Calculated properties

Task: estimate the DFT (PBEsol) result for a defect pair of a substitutional gallium dopant and a cobalt vacancy in hcp cobalt [P6_3/mmc] (lowest-energy structure on the migration pathway).
Answer: m_loc (solute) -0.1 μB and defect-induced magnetic moment change ΔM -4.3 μB